DFT results

Task: estimate the r²SCAN result for an O atom (bonded to 3 In; 2.69 Å from the defect) at interstitial H (charge +1; as a hydroxyl; nearest metals In at 2.4 Å, In at 2.6 Å, In at 2.7 Å, In at 2.8 Å and In at 3.1 Å) in amorphous indium gallium zinc oxide with an atomic ratio of In:Ga:Zn = 10:1:1 (remark: such values missed their lab check; a learned potential made the glass).
Answer: C_Q(¹⁷O) 4.35 MHz and quadrupole asymmetry parameter η 0.47

Task: estimate the HSE06 ΔSCF on r2SCAN geometries result for an O atom (neighbours Ga at 1.81 Å (which has 4 O), Ga at 1.87 Å (4 O), In at 2.17 Å (4 O); 2.36 Å from the defect) at interstitial H (charge -1; as H on metal; nearest metals Ga at 1.8 Å, In at 2.0 Å, In at 2.7 Å, Ga at 3.2 Å and In at 3.4 Å) in amorphous oxide of In and Ga in the atomic ratio 1:2 (remark: not checked against measurements; a learned potential made the glass; usually not the lowest form at this charge; without the cell's charged background, about 0.2 eV higher per unit of positive charge).
Answer: XPS chemical shift ΔEb of the O 1s level relative to its mean in the defect-free film 0.15 eV

Q: What does r2SCAN with semicore states give for an O atom (bonded to 2 In and 1 Ga at 1.84 to 2.12 Å) in amorphous indium gallium zinc oxide with an atomic ratio of In:Ga:Zn = 2:3:1 (quenched structure 7, no defects) (remark: such values missed their lab check; a learned potential made the glass)?
A: The C_Q(¹⁷O) is 4.82 MHz.

Q: What does r2SCAN with semicore states give for an O atom (bonded to 3 Zn at 1.89 to 1.91 Å) in amorphous oxide of Ga and Zn in the atomic ratio 1:5 (quenched structure 3, no defects) (remark: such values missed their lab check; a learned potential made the glass)?
A: The C_Q(¹⁷O) is 4.73 MHz.

Q: What does r2SCAN on HSE06 geometries give for Mg on Si's site next to Ti on Si's site in 4H-SiC (P63mc) (4H polytype, charge -1, spin 1/2, on the quasi-cubic site of Si and the quasi-cubic site of Si, about C1 symmetry, nucleus: C with 3 Si at 1.85 to 1.87 Å and 1 Mg at 2.18 Å, with the most spin) (remark: in a test radical the isotropic part was over 25% off the all-electron value)?
A: The isotropic ¹³C hyperfine coupling constant is 80.6 MHz and the axial component b of the carbon-13 hyperfine tensor (A∥ = a + 2b) is 50.2 MHz.

Q: What does LC-ωPBE-D3(BJ)/SMD//B3LYP-D4 give for the aqueous cleavage of the Ge-Ge bond of Ge(OH)-Ge at a corner of a ten-atom germanium cage capped with H, as on a (111) face (a cluster model of germanium), by HF₂⁻ (3 extra explicit H2O, [etchant] = 1 M, associative pathway) (remark: this method missed its lab check; no saddle was found, so a constrained structure stands in for it)?
A: The Gibbs free energy of TS2 (Ge–Ge cleavage and H transfer) relative to the separated reactants at 25 °C is 143.8 kJ mol⁻¹.

Task: estimate the harmonic transition-state theory on RPBE//rev-vdW-DF2 result for ligand dissociation Rh(CF₃C(O)CC(CF₃)O)(CO)₂* → Rh(CO)₂* + CF₃C(O)CC(CF₃)O* on the (100) facet of Rh (remark: only an estimate, as no saddle converged).
Answer: decadic logarithm of the forward rate coefficient in s⁻¹ at 200 °C 6.3, decadic logarithm of the forward rate coefficient in s⁻¹ at 300 °C 7.5, decadic logarithm of the forward rate coefficient in s⁻¹ at 400 °C 8.2 and log10 of the backward rate constant in site⁻¹ s⁻¹ at 300 °C and unit coverages 2.1

Q: What does r2SCAN+rVV10 give for ZnO:Y with compensating cation vacancies, layered hexagonal with the layers fixed flat, cation-site fractions 8.33% Y and 4.17% vacant (stress-free, Zn₄₂Y₄O₄₈ SQS supercell, one configuration) (remark: not checked against measurements)?
A: The ΔE vs. wurtzite (B4) is 110.0 meV per formula unit.